TiAg2Al2 [Cmmm] / r2SCAN meta-GGA / E_f: -0.22 eV/atom